Computed values

r2SCAN+U predicts that triclinic CuNiVO4(01-1) (space group No. 2) (on: cation) has an adsorption energy for H2O bound to a cationic metal or metalloid centre of -1.14 eV, an adsorption energy for NH3 bound to a cationic metal or metalloid centre of -1.41 eV and a relative energy of adsorption ΔE_ad(H2O) − ΔE_ad(NH3) at a surface metal or metalloid ion of 0.27 eV. r²SCAN gives rhombohedral YWN3 (space group No. 161) a volume of 12 Å³/atom.